DFT results

## LiBa2OsO6 (Fm-3m, No. 225)
r2SCAN meta-GGA results
magnetic moment: 0.10 μ_B/atom

## RbNaCdO2 (Pnma, No. 62)
HSE06 hybrid DFT results
magnetic moment: 0.00 μ_B/atom

## PbTiSiO5 (C2/c, No. 15)
HSE06 hybrid DFT results
theoretical VBM–CBM gap: 3.20 eV

## Li5Co2Al3 (P4/mmm, No. 123)
DFT (PBE) results
largest local moment: 0.18 Bohr magnetons
μ_0M: 0.02 T
magnitude of the spin polarisation P at the Fermi energy: 19 %
energy change from FM to the most stable non-FM ordering: 0.0 meV per magnetic atom